Calculated properties

HSE06 gives the point defect V_N in ScGa3N4 in Cm (Wyckoff position 2a (0.06, 0, 0.71)) (remark: further charges may be stable) an acceptor ionization energy (0/-1) of 3.20 eV and a (0/-1) acceptor level below the conduction band of 0.19 eV.
r²SCAN with HSE06 band edges predicts that the point defect Se_As in Ca3Ge2As4 in P2_1/c (4e Wyckoff site, (x, y, z) = (0.0, 0.56, 0.75)) (remark: further charges may be stable) has a (+1/-1) transition level above the valence band of 1.02 eV and a (+1/-1) transition level below the conduction band of 0.20 eV.
HSE06 predicts that the point defect C_As in In2AlAs3 in I-4m2 (Wyckoff position 4f (0, 0.5, 0.57)) has an acceptor ionization energy (0/-1) of 0.03 eV and a (0/-1) acceptor level below the conduction band of 1.09 eV.
DD-RSH-CAM gives the point defect Ag_i in AgBi3O2(PO4)2 in P1 a (+1/0) donor level above the valence band of 3.41 eV, a donor ionization energy (+1/0) of 1.65 eV, an acceptor ionization energy (0/-1) of 3.47 eV and a (0/-1) acceptor level below the conduction band of 1.59 eV.
HSE06 predicts that the point defect V_P in CaIn2P2 in P6_3/mmc has a (+1/0) donor level above the valence band of 0.31 eV, a donor ionization energy (+1/0) of 0.80 eV, an acceptor ionization energy (0/-1) of 0.46 eV, a (0/-1) acceptor level below the conduction band of 0.66 eV, a (-1/-2) double acceptor level above the valence band of 1.02 eV and a (-1/-2) double acceptor level below the conduction band of 0.09 eV.
HSE06 predicts that the point defect N_O in Tm6UO12 in R-3 (18f site at (0.03, 0.2, 0.89)) (remark: further charges may be stable; 4f levels left out) has a (+3/+2) triple donor level above the valence band of 1.11 eV, a (+3/+2) triple donor level below the conduction band of 2.61 eV, a (+2/-1) transition level above the valence band of 1.50 eV and a (+2/-1) transition level below the conduction band of 2.21 eV.
HSE06 gives La on Hf's site next to W on Hf's site in HfZrO4 in Pc (an ordered alloy) a (+2/+1) double donor level above the valence band of 0.48 eV, a (+2/+1) double donor level below the conduction band of 5.11 eV, a (+1/0) donor level above the valence band of 3.24 eV, a donor ionization energy (+1/0) of 2.34 eV, an acceptor ionization energy (0/-1) of 3.70 eV and a (0/-1) acceptor level below the conduction band of 1.89 eV.
r²SCAN+rVV10 with HSE06 band edges predicts that the point defect V_Bi in Bi3AsTe6 in R3m (Wyckoff position 3a (0, 0, 0.51)) has a (+1/-3) transition level above the valence band of 0.12 eV and a (+1/-3) transition level below the conduction band of 0.53 eV.
HSE06 gives interstitial H in defect chalcopyrite ZnGa2Te4 in I-4 a (+1/-1) transition level above the valence band of 1.11 eV and a (+1/-1) transition level below the conduction band of 0.69 eV.
r²SCAN with HSE06 band edges gives Te on As's site in CaGa2As2 in P63/mmc (remark: further charges may be stable) a (+1/-1) transition level above the valence band of 0.43 eV and a (+1/-1) transition level below the conduction band of 0.05 eV.
DD-RSH-CAM gives F on O's site in NbO2 in P21/c (site 4e at 0.4 0.2 0.61) (remark: further charges may be stable) a (+1/0) donor level above the valence band of 1.12 eV and a donor ionization energy (+1/0) of 0.01 eV.
HSE06 gives Al on Si's site in Li4Ca2MgSi2N6 in C2/m (remark: further charges may be stable) an acceptor ionization energy (0/-1) of 0.63 eV and a (0/-1) acceptor level below the conduction band of 3.96 eV.
r²SCAN with HSE06 band edges gives the point defect O_P in SrCa4P8 in C2/m (Wyckoff position 8j (0.22, 0.35, 0.73)) a (+1/-1) transition level above the valence band of 1.17 eV and a (+1/-1) transition level below the conduction band of 0.70 eV.
r²SCAN with HSE06 band edges predicts that the point defect V_O in triclinic La2W2O9 (2i site at (0.18, 0.53, 0.9)) (remark: further charges may be stable) has a (+2/+1) double donor level above the valence band of 3.46 eV and a (+2/+1) double donor level below the conduction band of 1.02 eV.
r²SCAN with HSE06 band edges predicts that the point defect Se_i in HgBeSe2 in I-42d has a (+2/+1) double donor level above the valence band of 0.41 eV, a (+2/+1) double donor level below the conduction band of 1.45 eV, a (+1/0) donor level above the valence band of 0.65 eV and a donor ionization energy (+1/0) of 1.20 eV.
DD-RSH-CAM predicts that the point defect V_O in Ga3O3(PO4) in R3m (Wyckoff position 9b at (0.23, 0.77, 0.2)) (remark: further charges may be stable) has a (+2/0) transition level above the valence band of 4.83 eV and a (+2/0) transition level below the conduction band of 2.60 eV.
HSE06 predicts that the point defect H_i in BaPd2S4 in P2_1/m has a (+1/-1) transition level above the valence band of 1.33 eV and a (+1/-1) transition level below the conduction band of 0.45 eV.
HSE06 predicts that the point defect Zn_i in MgZn2N2 in P-3m1 (remark: further charges may be stable) has a (+2/+1) double donor level above the valence band of 1.45 eV, a (+2/+1) double donor level below the conduction band of 0.00 eV, a (+1/0) donor level above the valence band of 1.45 eV and a donor ionization energy (+1/0) of 0.00 eV.
r²SCAN+rVV10 with HSE06 band edges predicts that S vacancy in 1T-HfS2 in P-3m1 (remark: further charges may be stable) has a (+2/+1) double donor level above the valence band of 1.48 eV and a (+2/+1) double donor level below the conduction band of 0.38 eV.
r2SCAN predicts that the Cu_Ga–Ga_As pair in ZB gallium monoarsenide (remark: Cu_Ga–Ga_As can rearrange into a lower defect) has an acceptor ionization energy (0/-1) of 0.26 eV and a (-1/-2) double acceptor level above the valence band of 0.51 eV.
HSE06 gives Ti on Ga's site next to a vacancy of O in β-Ga2O3 in C2/m a (+3/+1) transition level above the valence band of 2.58 eV, a (+3/+1) transition level below the conduction band of 1.61 eV, a (+1/0) donor level above the valence band of 3.32 eV and a donor ionization energy (+1/0) of 0.86 eV.
HSE06 predicts that the point defect Cu_i in wurtzite-derived Mg2PN3 has a (+2/+1) double donor level above the valence band of 0.72 eV and a (+2/+1) double donor level below the conduction band of 4.35 eV.
HSE06 gives the point defect Be_Al in 4H-aluminium nitride (Wyckoff position 2b at (1/3, 2/3, 0.25)) (remark: further charges may be stable) an acceptor ionization energy (0/-1) of 1.10 eV and a (0/-1) acceptor level below the conduction band of 4.21 eV.
DD-RSH-CAM gives the point defect H_i in Na14Cd2O9 in P-3 (remark: further charges may be stable) a (+1/-1) transition level above the valence band of 4.73 eV and a (+1/-1) transition level below the conduction band of 0.14 eV.